First-principles data

amorphous indium gallium zinc oxide with an atomic ratio of In:Ga:Zn = 1:3:2, O atom (bonded to 3 In and 1 Zn at 1.92 to 2.25 Å), quenched sample no. 5, free of defects by r2SCAN (remark: such values missed their lab check; a learned potential made the glass) => C_Q (e²qQ/h) of ¹⁷O 1.30 MHz, electric field gradient asymmetry parameter 0.77
vacant O site near the boundary between non-crystalline Al2O3 and non-crystalline InGaZnO4, layer: amorphous Al2O3, distance from interface 2: 4.2 Å, bonded atoms: 3 Al by HSE06 (remark: one site in one model; shallow levels aren't counted; a lower structure may be missing) => q for E_VBM ≤ EF ≤ E_CBM in a-InGaZnO4 2 e
first intermediate of Si-N bond cleavage by H3PO4 in the silicon nitride cluster model Si(NHSiH3)3-NH2 in water, 3 further explicit waters, etchant at 1 mol/L, associative path; at this point: adduct by ωB97M-V/SMD//B3LYP-D4 => Si–N(leaving group) Wiberg bond index 0.41, IAO charge on the central Si atom 1.70 e, IAO partial charge of the leaving nitrogen atom -0.76 e, Wiberg bond index (WBI) for the new Si-O bond 0.46
InGaZnO4 with an amorphous structure, Ga atom (bonded to 4 O; 3.63 Å from the defect) at interstitial H (charge -1; as H on metal; nearest metals Zn at 1.7 Å, Ga at 1.7 Å, Zn at 2.7 Å, Ga at 3.2 Å and Ga at 3.2 Å) by r2SCAN (remark: such values missed their lab check; a learned potential made the glass; usually not the lowest form at this charge) => C_Q(⁷¹Ga) 21.7 MHz, electric field gradient asymmetry parameter 0.70